Simulation summary

Within DFT-LDA, a (110) slab of c-BAs (10.2 Å thin film) is found to have an E_vac − E_VBM of 5.33 eV.
A (11-20) slab of CuPt-ordered In0.5Ga0.5Sb (8.9 Å thin film) was studied in GGA-PBEsol, where its E_vac − E_VBM equals 4.61 eV.
A sheet of NaBiCl4 (C2/m) (2 layers) was studied in HSEsol, where its E_vac − E_VBM equals 8.30 eV.
In experiments on ZnS (phase not stated), the ionisation energy is 7.5 eV (photothreshold). Within r²SCAN, a (001) slab of tetragonal ZnS (P42/mnm, #136) (7.6 Å thin film) is found to have an E_vac − E_VBM of 6.42 eV.